Computed values

[hybrid DFT (HSE06)] an O vacancy with added 2 F near the interface of amorphous Al2O3 on bixbyite In2O3(001), 5.2 Å into the amorphous Al2O3 from interface 1 (remark: one site in one model; shallow levels aren't counted): q (stable for all E_F in the bixbyite In2O3 gap) = 0.00 e
[DFT (r2SCAN)] tantalum monocarbide (TaC) [No. 225], (111)-oriented surface, 15.5 Å thick slab with C- and Ta-terminated faces, cleaved between planes 1.29 Å apart, relaxed in a (1×1) surface cell: WF (on the side cut with C outermost) = 7.29 eV, WF (on the side cut with Ta outermost) = 4.83 eV
[RPBE] N interstitial in the (131) twin boundary of TiSi2 with the C54 structure, one solute per 0.73 nm² of boundary, lattice parameters ordered a < b < c (remark: not checked against measurements): Rice-Wang change in work of separation per solute atom, solute at its most stable site on either fracture surface (negative if embrittling) = -1.22 eV
[hybrid DFT (HSE06)] wurtzite GaN [P63mc], Zn on Ga's site, net spin 1 μB at charge 0 and 0 μB at charge -1: E(0/-1) - E_VBM = 0.34 eV, E_CBM - E(0/-1) = 2.87 eV; vs experiment: GaN (P63mc): defect level above the valence band 0.4 eV (for Zn, acceptor, -/0, Ga site, photoluminescence), defect level above the valence band 0.57 eV (for Zn, acceptor, one of four Zn-related levels)
[r2SCAN+rVV10] SiCl4 adsorbed on the bare W2N(001) surface (tetragonal, β-Mo2N structure), molecularly adsorbed at 0.68 per nm² (remark: the surface is metastable, as it has a lower form; at best metastable, as a reacted form is lower in r2SCAN+rVV10; a bond of the surface opens): adsorbate charge state from Bader charge analysis (net charge, electron gain negative) = 0.04 e, ΔWF on adsorption = 0.14 eV
[PBEsol ΔSCF on r2SCAN+rVV10 geometries] bare Ir(111), C atom (bonded to 3 H and Si; one of 3 alike) of intact adsorbed SiMe3(NMe2), coverage 0.98 per nm² (remark: its lab check passed, but had no case like this): C 1s BE (vs. E_F, one-point calibration to experiment) = 283.73 eV
[HSE06 (relaxed in HSE06)] an O vacancy in amorphous In-Ga-Zn oxide (In:Ga:Zn = 2:1:1), mean over sites, Fermi level at the conduction band minimum, against ½O2 (remark: a learned potential made the glass; not checked against measurements): E^f (q = +2) = 3.00 eV
[rev-vdW-DF2] Cl loss from SiCl2OH* to give SiClOH* and Cl* on the Si-terminated (10-11) facet of hexagonal-phase MoSi2 (remark: this method missed its lab check): E_a from the adsorbed reactant = 0.42 eV
[CCSD(T)//ωB97X-D3(BJ)] gaseous CuI, name: copper monoiodide (remark: not checked against measurements; includes a large, rough spin-orbit shift): first adiabatic ionization energy = 8.79 eV
[r2SCAN+rVV10] an SnS-type monolayer of GeSe, at -2% strain along the armchair axis with the other axis held, relaxed from a polar start (remark: not checked against measurements): distance from 5-fold coordinated germanium to the nearest selenium atom = 2.53 angstrom, maximum Ge-Se distance for Ge with 5 neighbors = 3.37 angstrom
[r2SCAN-D4/SMD//B3LYP-D4 with no outer waters] aqueous conversion of [Ni(C2O4)2(H2O)2]²⁻ (octahedral, triplet, ligand bound by 4 carboxyl O) to [Ni(C2O4)2]²⁻ (square planar, singlet, ligand bound by 4 carboxyl O), balanced by liquid water; ligand, in any protonation state: oxalate (remark: not checked against measurements): standard Gibbs free energy change at 25 °C = 48.3 kJ mol⁻¹
[RPBE on rescaled rev-vdW-DF2 geometries] Ag in place of one Al atom 2.7 Å below the Al-terminated γ-TiAl(110) surface, indices of the four-atom cell (remark: the same calculation in rev-vdW-DF2 missed its lab check on pure metals): ΔE_sub (Ag from Ag(s), Al to Al(s)) = 0.88 eV, ΔE_seg (this site minus the equivalent site at 5.5 Å depth) = -0.08 eV